First-principles data

1. KAlGeO4 (space group I-4, No. 82): SOGGA11 effective mass of electrons 0.53 m_e
2. Mg2In2O5 (space group R3m, No. 160): SCAN+rVV10 effective mass of electrons 0.27 m_e
3. NaLi3H4Se4 (space group C2): optB88-vdW effective mass of electrons 0.39 m_e
4. CaAl2O4 (space group P6322, No. 182): MVS effective mass of electrons 0.48 m_e
5. LiCuP2 (space group C2/m, No. 12): r2SCAN (remark: doubtful: the gap is so narrow that the bands may be inverted) effective mass of electrons 0.28 m_e
6. MgAs2O6 (space group P-31m, No. 162): r2SCAN effective mass of electrons 0.39 m_e
7. As2S5 (space group Fdd2, No. 43): PBEsol effective mass of electrons 0.81 m_e
8. Li2LaLuTe4 (space group P2/m, No. 10): r2SCAN (remark: doubtful) effective mass of electrons 0.43 m_e